Computed values

compound	case	theory	remark	result
unbroken Si-O bond near the Si4O5N2-on-Si(001) interface	1.4 Å into the amorphous Si4O5N2 from interface 1, total charge 0, reaction: among the atoms of Si-O + H2, a step that breaks H-H and forms Si-H and O-H	RPBE + transition-state theory with a kT/h prefactor	one path at one site in one model; a more direct path may be much lower; not checked against measurements	log10(k_forward [s⁻¹]), ZPE included, at 125 °C -24.4; log10(k_forward [s⁻¹]), ZPE included, at 400 °C -8.9
a regular Si-O bond near the interface of HfO2/nitrided SiO2 on Si(001)	1.4 Å into the amorphous SiO2 from interface 2, the first interface of SiO2 with HfO2, total charge 0, reaction: Si-O + H2O → Si-OH + H-O	r2SCAN+rVV10 + transition-state theory with a kT/h prefactor	one path at one site in one model; the reactants have a lower arrangement; not checked against measurements	log10(k_forward [s⁻¹]), ZPE included, at 125 °C -0.3; log10(k_forward [s⁻¹]), ZPE included, at 400 °C 5.3
normal Hf–O bond near the HfO2/Si interface on the (001) face	1.7 Å into the amorphous HfO2 from interface 1, the upper (001) face of Si against HfO2, total charge 0, reaction: among the atoms of Hf-O + H2O, a step that breaks Si-O, Hf-O and O-H and forms Si-O, Si-O and O-H	r2SCAN+rVV10 + transition-state theory with a kT/h prefactor	one path at one site in one model; a more direct path may be much lower; more than one step, with one saddle converged; not checked against measurements	log10(k_forward [s⁻¹]), ZPE included, at 125 °C -5.8; log10(k_forward [s⁻¹]), ZPE included, at 400 °C 2.1
non-defective Si-O bond near the SiO2-on-GaN interface (polar faces)	1.3 Å into the amorphous SiO2 from interface 1, the Ga face, (0001), of GaN against SiO2, total charge 0, reaction: Si-O + NH3 → Si-NH2 + H-O	HISS + transition-state theory with a kT/h prefactor	one path at one site in one model; the molecule starts bonded to another atom; not checked against measurements	log10(k_forward [s⁻¹]), ZPE included, at 125 °C -31.9; log10(k_forward [s⁻¹]), ZPE included, at 400 °C -13.4
a Ge dangling bond (backed by two Si and one Ge) near the interface of SiO2 on relaxed Si0.25Ge0.75(001)	0.9 Å into the Si0.25Ge0.75 from interface 1, total charge 0, reaction: Ge• + HF → Ge-F + H	r2SCAN+rVV10 + transition-state theory with a kT/h prefactor	one path at one site in one model; the released atom ends up bonded, not free; an end point may not be fully relaxed; not checked against measurements	log10(k_forward [s⁻¹]), ZPE included, at 125 °C 0.7; log10(k_forward [s⁻¹]), ZPE included, at 400 °C 5.9
N3≡Ga• dangling bond near the Al2O3/Al0.25Ga0.75N(0001) interface	0.9 Å into the Al0.25Ga0.75N from interface 1, the Ga face, (0001), of Al0.25Ga0.75N against Al2O3, total charge 0, reaction: among the atoms of Ga-F + H2O, a step that breaks Ga-F, O-Al, Al-F and O-H and forms O-H, Al-O and Al-F	RPBE + transition-state theory with a kT/h prefactor	one path at one site in one model; a more direct path may be much lower; the reactants have a lower arrangement; not checked against measurements	log10(k_forward [s⁻¹]), ZPE included, at 125 °C 2.2; log10(k_forward [s⁻¹]), ZPE included, at 400 °C 6.8
V_O near the m-HfO2(001)/a-SiO2 interface	2.2 Å into the amorphous SiO2 from interface 1, total charge 0, reaction: among the atoms of Si-Si + HCl, a step that breaks Si-Si and Cl-H and forms Hf-Cl, Hf-O, Si-Cl, Si-O and Si-H	HSE06 + transition-state theory with a kT/h prefactor	one path at one site in one model; a more direct path may be much lower; HSE06 and r2SCAN have different tops; r2SCAN's zero-point terms may not suit the hybrids; not checked against measurements	log10(k_forward [s⁻¹]), ZPE included, at 125 °C 1.3; log10(k_forward [s⁻¹]), ZPE included, at 400 °C 6.3; log10(k_reverse [s⁻¹]) at 125 °C, incl. ZPE -25.5; log10(k_reverse [s⁻¹]) at 400 °C, incl. ZPE -9.6
a Ge dangling bond (backed by three Ge) near the interface of Al2O3 on Ge(001)	0.7 Å into the Ge from interface 1, the upper (001) face of Ge against Al2O3, total charge 0, reaction: Ge• + NH3 → Ge-NH2 + H	LC-ωPBE + transition-state theory with a kT/h prefactor	one path at one site in one model; the bonds that change differ from those named; the released atom ends up bonded, not free; a carrier stays in the bands, so the reacting atoms have another charge; not checked against measurements	log10(k_forward [s⁻¹]), ZPE included, at 125 °C -1.4; log10(k_forward [s⁻¹]), ZPE included, at 400 °C 4.7; log10(k_reverse [s⁻¹]) at 125 °C, incl. ZPE -7.2; log10(k_reverse [s⁻¹]) at 400 °C, incl. ZPE 1.2
a Si dangling bond (backed by one Ge, one O and one Si) near the interface of HfO2/SiO2 on Si0.5Ge0.5(001) strained to Si	0.7 Å into the Si0.5Ge0.5 from interface 1, the upper (001) face of Si0.5Ge0.5 against SiO2, total charge 0, reaction: Si-H → H in one of that atom's back bonds	HISS + transition-state theory with a kT/h prefactor	one path at one site in one model; the same calculation in HSE06 missed its lab check	log10(k_forward [s⁻¹]), ZPE included, at 125 °C -17.1; log10(k_forward [s⁻¹]), ZPE included, at 400 °C -4.6
Si dangling bond back-bonded to three Si atoms near the Al2O3/Si(001) interface	0.5 Å into the Si from interface 2, the lower (001) face of Si against Al2O3, total charge -1, reaction: Si-H + H in a bond of the channel → bare Si + H2	HSE06 + transition-state theory with a kT/h prefactor	one path at one site in one model; the bonds that change differ from those named; this method missed its lab check	log10(k_forward [s⁻¹]), ZPE included, at 125 °C 0.2; log10(k_forward [s⁻¹]), ZPE included, at 400 °C 5.7; log10(k_reverse [s⁻¹]) at 125 °C, incl. ZPE 0.9; log10(k_reverse [s⁻¹]) at 400 °C, incl. ZPE 6.1
an O vacancy near the interface of SiO2 on Si(110)	5.0 Å into the amorphous SiO2 from interface 1, total charge 0, reaction: Si-Si + a free H atom → Si• + H-Si, or a bridge of H	HSE06 + transition-state theory with a kT/h prefactor	one path at one site in one model; not checked against measurements	log10(k_forward [s⁻¹]), ZPE included, at 125 °C -2.8; log10(k_forward [s⁻¹]), ZPE included, at 400 °C 3.8; log10(k_reverse [s⁻¹]) at 125 °C, incl. ZPE -19.0; log10(k_reverse [s⁻¹]) at 400 °C, incl. ZPE -5.7
a regular N atom near the interface of Si3N4 on Si(001)	2.0 Å into the amorphous Si3N4 from interface 2, total charge +1, reaction: H in a bond of the channel → H on the interface's N	HISS + transition-state theory with a kT/h prefactor	one path at one site in one model; not checked against measurements	log10(k_forward [s⁻¹]), ZPE included, at 125 °C -15.9; log10(k_forward [s⁻¹]), ZPE included, at 400 °C -3.9; log10(k_reverse [s⁻¹]) at 125 °C, incl. ZPE -11.0; log10(k_reverse [s⁻¹]) at 400 °C, incl. ZPE -1.0
O vacancy near the interface of a-SiO2 on ML MoS2	2.5 Å into the amorphous SiO2 from interface 1, total charge 0, reaction: Si-Si + HCl → Si-Cl + H-Si	RPBE + transition-state theory with a kT/h prefactor	one path at one site in one model; not checked against measurements	log10(k_forward [s⁻¹]), ZPE included, at 125 °C -0.1; log10(k_forward [s⁻¹]), ZPE included, at 400 °C 5.4; log10(k_reverse [s⁻¹]) at 125 °C, incl. ZPE -20.3; log10(k_reverse [s⁻¹]) at 400 °C, incl. ZPE -6.5
near-interfacial Si DB (back bonds to 2 O and 1 Si) in the SiO2/Si0.75Ge0.25(110) structure with Si0.75Ge0.25 constrained in-plane to the Si lattice	1.4 Å into the amorphous SiO2 from interface 1, total charge 0, reaction: Si-F + H2O → Si-OH + HF	r2SCAN+rVV10 + transition-state theory with a kT/h prefactor	one path at one site in one model; an end point may not be fully relaxed; more than one step, with one saddle converged; the reactants have a lower arrangement; not checked against measurements	log10(k_forward [s⁻¹]), ZPE included, at 125 °C 7.2; log10(k_forward [s⁻¹]), ZPE included, at 400 °C 9.8
regular O atom near the interface of amorphous SiO2 on rutile SnO2(101)	0.8 Å into the amorphous SiO2 from interface 1, total charge +1, reaction: O-H → H on another O, sought towards the channel's middle	HSE06 + transition-state theory with a kT/h prefactor	one path at one site in one model; a route with other bond changes is lower; not checked against measurements	log10(k_forward [s⁻¹]), ZPE included, at 125 °C -6.8; log10(k_forward [s⁻¹]), ZPE included, at 400 °C 1.5; log10(k_reverse [s⁻¹]) at 125 °C, incl. ZPE 2.6; log10(k_reverse [s⁻¹]) at 400 °C, incl. ZPE 7.0
unbroken Ge-O bond near the GeO2-on-Ge(001) interface	1.4 Å into the amorphous GeO2 from interface 1, total charge 0, reaction: among the atoms of Ge-O + H2O, a step that breaks Ge-O and O-H and forms Ge-O and O-H	RPBE + transition-state theory with a kT/h prefactor	one path at one site in one model; a more direct path may be much lower; more than one step, with one saddle converged; not checked against measurements	log10(k_forward [s⁻¹]), ZPE included, at 125 °C 3.9; log10(k_forward [s⁻¹]), ZPE included, at 400 °C 7.8; log10(k_reverse [s⁻¹]) at 125 °C, incl. ZPE 9.6; log10(k_reverse [s⁻¹]) at 400 °C, incl. ZPE 11.2
normal near-interface Si-O bond in the o-Hf0.5Zr0.5O2(100) on a-SiO2 system	0.6 Å into the amorphous SiO2 from interface 1, total charge 0, reaction: among the atoms of Si-O + NH3, a step that breaks Hf-O, Hf-O and N-H and forms Hf-O and O-H	HISS + transition-state theory with a kT/h prefactor	one path at one site in one model; a more direct path may be much lower; not checked against measurements	log10(k_forward [s⁻¹]), ZPE included, at 125 °C -21.3; log10(k_forward [s⁻¹]), ZPE included, at 400 °C -7.1; log10(k_reverse [s⁻¹]) at 125 °C, incl. ZPE 9.9; log10(k_reverse [s⁻¹]) at 400 °C, incl. ZPE 11.3